Calculated properties

According to GGA-PBEsol, Cu5WSi4 (space group P4/mmm) has an E_form of 0.22 eV atom⁻¹.
According to r2SCAN+D3(BJ), C9H3Br2NO2S (space group C2/c) has an electron effective mass of 5.99 m0.
At the LDA (VWN) level, Co2Pt7 (space group P-31m) shows a density of electronic states g(E) within roughly 0.2 eV on either side of the Fermi level of 1.235 states/eV per atom, a spin polarisation near the Fermi level of -35.66 % and a maximum atom-resolved spin moment of 2.001 μB.
According to WC, Li5HCl4 (space group I4/mmm) (+2% [110] uniaxial strain) has a calculated direct band gap of 4.558 eV.